DFT results

Formula; Symmetry; Method; Result
YMn3Si2; P6/mmm; r2SCAN; "Mn–Si nearest-neighbor distance 2.45 Å; Y–Si nearest-neighbor distance 3.11 Å"
LaY3; R-3m; r2SCAN; "shortest Y–Y distance 3.63 Å; La–Y nearest-neighbor distance 3.65 Å"
Ag₇In₂Sn₂; C2/m, No. 12; r2SCAN; "shortest Ag–Ag distance 2.81 Å; Ag–In nearest-neighbor distance 2.82 Å; Ag–Sn nearest-neighbor distance 2.89 Å"
TiRuRhZn; P4mm, No. 99; r2SCAN; "Ti–Ru nearest-neighbor distance 2.59 Å; Rh–Zn nearest-neighbor distance 2.61 Å"
Zn₃AsAt₃; Pm, No. 6; r2SCAN+rVV10; "Zn–As nearest-neighbor distance 2.37 Å; Zn–At nearest-neighbor distance 2.70 Å"
LiCa2InO4; P2/m; r2SCAN; "In–O nearest-neighbor distance 2.15 Å; Li–O nearest-neighbor distance 2.19 Å; Ca–O nearest-neighbor distance 2.31 Å"
Ca₂MgNi₉; R-3m, No. 166; r2SCAN; "shortest Ni–Ni distance 2.37 Å; Mg–Ni nearest-neighbor distance 2.80 Å; Ca–Ni nearest-neighbor distance 2.82 Å"
La2Cu4GaAl; P-3m1; r2SCAN; "Cu–Al nearest-neighbor distance 2.49 Å; Cu–Ga nearest-neighbor distance 2.49 Å; La–Cu nearest-neighbor distance 2.98 Å"